Zn2SiO4 (space group I-42m, no. 121) (at 12 GPa) was studied in PBEsol (remark: doubtful: two programs disagree under PBEsol), where its lattice thermal conductivity in the c direction at 300 K equals 13.57 W/(m K).